We ran ωB97X-D3(BJ) on gaseous Ta(NEtMe)2⁺ (triplet, rearranged, cation of: bis(ethylmethylamido)tantalum) (remark: a ground state's spin is unsure) and found that its zero-point energy is 6.047 eV.
We ran PBEsol (partly with r2SCAN force constants) + T-matrix and Boltzmann transport on Cu at an interstitial site in zinc-blende InAs (N_defect = 1e20 cm^-3, charge state +1, free-carrier scattering omitted) (remark: the same calculation in r2SCAN missed its lab check on dopants that give free carriers; the defect's scattering is probably a little low; the host's gap nearly or wholly closes in this functional) and found that its lattice thermal conductivity at 300 K (with only the defect's force-constant change, as if it had no mass) is 14.6 W/(m K).
We ran DFT-r2SCAN on O trapped at a vacancy of Ti in TiAl3 [I4/mmm, #139] (3 Al and 1 Ti around the oxygen atom) and found that its vibrational energy ħω of O in the fixed host (lowest of three modes) is 36 meV, its vibrational energy ħω of O in the fixed host (middle of three modes) is 57 meV and its vibrational energy ħω of O in the fixed host (highest of three modes) is 60 meV.
We ran rev-vdW-DF2//r2SCAN+rVV10 on the reaction [C2H5S]* + MoCl5 → Cl* + [C2H5S]MoCl4 at a full inhibitor layer of ethanethiol (bound by EtSH → C2H5S* + ½ H2; 5.9 per nm²) on clean Mo(110) (1.54 nm² periodic slab model) (remark: not checked against measurements; from a constrained structure, not a true saddle; the products lie above the transition state; the top may be a constrained point on the way into the layer) and found that its transition-state energy (relative to the separated reactants) is -0.51 eV.
When interstitial H in amorphous Ga-Zn oxide (Ga:Zn = 1:1) (162-atom sample no. 8, Fermi level at the conduction band minimum, against ½H2) is calculated with DD-PBE0 (remark: a learned potential made the glass; the activation energy is too high, to judge by measurements), the lowest formation energy plus long-range migration barrier (charge +1) is 1.27 eV.
We ran DFT-r2SCAN on a Ga atom (bonded to 5 O; 3.48 Å from the defect) at interstitial H (charge -1; as a hydroxyl; nearest metals Ga at 2.3 Å, Zn at 2.4 Å, Ga at 2.5 Å, Ga at 2.6 Å and Ga at 2.7 Å) in a-Ga-Zn-O (cation ratio Ga:Zn = 5:1) (remark: not checked against measurements; a learned potential made the glass; metals trap two of the electrons, and in HSE06 such forms are almost never as stable as charge +1; includes a lasting rearrangement of the glass; without the cell's charged background, about 0.2 eV higher per unit of positive charge; with the core hole its sign may differ) and found that its initial-state Ga 1s binding-energy shift (relative to its element's mean in the defect-free film) is -0.33 eV and its initial-state Ga 1s binding-energy shift (relative to the same atom without the defect) is 0.11 eV.
When gamma-TiAl [P4/mmm, #123] is calculated with TASK (remark: not checked against measurements), the ballistic conductance per area (across the (001) plane) is 0.722 ×10¹⁵ S/m², the ballistic conductance per area (across the (100) plane) is 0.815 ×10¹⁵ S/m², the ballistic conductance per area (across the (110) plane) is 0.837 ×10¹⁵ S/m², the ballistic conductance per area (across the (101) plane) is 0.824 ×10¹⁵ S/m², the ballistic conductance per area (across the (111) plane) is 0.845 ×10¹⁵ S/m² and the ballistic conductance per area (mean over all planes) is 0.817 ×10¹⁵ S/m².
When an inhibitor layer of butanethiol (bound by BuSH + OH* → C4H9S* + H2O) on amorphous Ta2O5 with 4.7 OH per nm² (1.27 nm² cell) is calculated with rev-vdW-DF2//r2SCAN+rVV10 (remark: r2SCAN+rVV10 missed its lab check on layers' densities and losses; one patch of a glass that a learned potential made; the full layer is unfavourable at 200 °C and 100 Pa; the slab has a lower form), the saturation coverage (until sites run out or further molecules gain over 0.6 eV less than the first) is 3.1 molecules per nm².